We ran hybrid DFT (HSE06) on the point defect Ga(Al) (site 1 of 3) in MgLa2Zn3Al4 (C222, orthorhombic) (1 in 12) and found that its substitutional energy is -0.1 eV.

We ran DFT (LDA) on Cu3FeS4 (I-42m) and found that its electronic DOS in a window of about ±0.4 eV centered on the Fermi energy is 0.632 states/eV per atom, its spin polarisation of the electronic states near the Fermi level is 20.89 % and its highest spin moment of any atom is 2.738 Bohr magnetons.